First-principles data

SbAlB₂P₄ [P3m1] was studied in PET-MAD-S 1.6 (machine-learned potential), where its bulk modulus equals 66 GPa. Tl2HCl [P4/mmm] was studied in DFT-LDA, where its volume equals 26 Å³ per atom. TaZr₅ [P-62m] was studied in HSE06 hybrid DFT, where its density of states within about 0.2 eV of the Fermi level equals 0.965 states/eV per atom. CaCrCoC2 [I-4m2] (spins parallel) was studied in GGA-PBEsol (remark: doubtful), where its net magnetic moment equals 0.1 μB per atom. Within r2SCAN meta-GGA, NiCoCeP₂ [P4/nmm] is found to have a density of states within about 0.2 eV of the Fermi level of 0.507 states/eV per atom. ZrLiCsF₆ [P312] was studied in HSE06 hybrid DFT (remark: doubtful), where its mean electron effective mass equals 1.25 electron masses. Zn₂Ba₂Se₃S [Pm] was studied in HSE06 hybrid DFT, where its lattice constant a equals 7.190 Å, its lattice constant b equals 5.328 Å, its lattice constant c equals 7.245 Å, its density equals 4.039 g/cm³ and its mean distance to the nearest neighbour equals 2.622 Å. Co₅Ta₃ [Cmmm] (-3.6% uniaxial deformation along [010], cell otherwise fixed) was studied in TM, where its calculated band gap equals 0.0 eV. Within GGA-PBEsol, AuAlB₄ [P6/mmm] (pressurized to 9 GPa) is found to have a density of states within about 0.2 eV of the Fermi level of 0.126 states/eV per atom. WCrN₂ [Cm] was studied in r2SCAN meta-GGA (remark: doubtful: it includes the strain energy of another functional's geometry), where its formation energy equals -0.5 eV per atom. Within r2SCAN meta-GGA, Lu₆O₃N₂ [C2/m] (biaxially strained by -0.75% in the (100) plane) is found to have a volume of 14 Å³ per atom. Within HSE06 hybrid DFT, Na3Zn [Fm-3m] is found to have a density of states within about 0.2 eV of the Fermi level of 0.381 states/eV per atom and a mean Fermi velocity of 9.334 10⁵ m/s. Within GGA-PBEsol, CoPu₂ [P-62m] (biaxially strained by +2.4% in the (0001) plane) is found to have a net magnetic moment of 3.5 μB per atom. Within GGA-PBEsol, Al₂Ir₂Fe₂NiTi [P-4m2] (remark: not the ground state) is found to have a formation energy of -0.5 eV per atom. MoSeTe [P-1] was studied in r²SCAN+D3(BJ), where its density of states within about 0.4 eV of the Fermi level equals 0.322 states/eV per atom. Within DD-r²SCANH, Bi₂BaO₄ [R-3m] is found to have a calculated smallest direct gap of 4.338 eV. Within evGW@r²SCAN, W3MoO12 [I4mm] (at 6 GPa) is found to have a calculated band gap of 1.5 eV. Within r²SCAN+D3(BJ), GaAlNBi [Pmn2₁] is found to have a density of 6.723 g/cm³, a mean distance to the nearest neighbour of 2.126 Å, a lattice constant a of 3.191 Å, a lattice constant b of 9.428 Å, a lattice constant c of 5.249 Å and a mean distance from the Bi site to its 3 nearest neighbours of 2.829 Å. BiFe₂NaO₆ [R3] (ferromagnetic) was studied in DFT-LDA, where its net magnetic moment equals 0.7 μB per atom. GeH₃Cl [Cmc2₁] (pressurized to 3 GPa) was studied in r²SCAN+D3(BJ), where its volume equals 13 Å³ per atom. GaNiCoTa [P4₂/mmc] was studied in HSE06 hybrid DFT (remark: doubtful: it includes the strain energy of another functional's geometry), where its energy relative to the F-43m order equals -229.8 meV/atom. TiSiSe [P4/nmm] was studied in PET-OMAD-S (machine-learned potential), where its bulk modulus equals 117 GPa. Within rev-vdW-DF2, As₂Se₃ [Pnma] is found to have a mean electron effective mass of 0.28 electron masses. In the lab, As2Se3 (phase not stated) shows an electron mass of 0.36 m_e. chalcopyrite AgAlS2 [I-42d] was studied in DFT-LDA (remark: doubtful: it includes the strain energy of another functional's geometry), where its formation energy equals -0.8 eV per atom. GaIr₃Mg₂ [R-3m] was studied in HSE06 hybrid DFT, where its formation energy equals -0.4 eV per atom. Within PBEsol+D3(BJ), CaCdOS [P63mc] is found to have a formation energy of -1.9 eV per atom. In₃PAs₂ [P-3m1] was studied in r²SCAN+D3(BJ) (remark: doubtful: it includes the strain energy of another functional's geometry), where its formation energy equals -0.2 eV per atom. tetragonal MoGe₂ (biaxially strained by +1.2% in the (100) plane) was studied in HSE06 hybrid DFT, where its density of states within about 0.2 eV of the Fermi level equals 0.081 states/eV per atom. Within HSE06+D3, beta-GaS [P6₃/mmc] (pressurized to 1 GPa) is found to have a change in volume of -3.500 %. MoHfS₂Te₂ [P-6m2] was studied in BEEF-vdW, where its elastic constant C44 equals 3.69 GPa and its Poisson's ratio (Hill average) equals 0.238. TiVSi₄ [F222] (biaxially strained by -1.5% in the (001) plane) was studied in r2SCAN meta-GGA, where its density of states within about 0.2 eV of the Fermi level equals 0.320 states/eV per atom, its energy relative to the unstrained cell equals 7.327 meV/atom and its mean in-plane stress, positive in tension equals -6.004 GPa. Fe₃MnSi₄ [R3] was studied in r2SCAN meta-GGA, where its net magnetic moment equals 0.6 μB per atom.